First-principles data

crystal, case, theory, remark, ΔE_mix vs. isostructural 2D BN and 2D BP [meV/atom]
B2PN, atomically thin sheet, PET-MAD-S 1.6 (machine-learned potential), doubtful: the cell and its end members may not have kept one structure, 429.3